adsorbed H2O + adsorbed Cl → adsorbed HCl + adsorbed OH on Al-terminated RuAl(100) was studied in r2SCAN+rVV10//rev-vdW-DF2 (remark: not checked against measurements), where its reaction energy with each species adsorbed separately equals 0.98 eV.
interstitial N in a stack of monoclinic HfO2(001) sandwiched between TiN(111) electrodes (at interface 1, 1.4 Å away from the last atomic plane of the electrode, 6.3×10¹³ cm⁻²) was studied in HSE06 (remark: one site in one model; far spins add noise; not checked against measurements), where its formation energy at the metal gate Fermi level, chemical potential from N2 molecules equals -3.01 eV.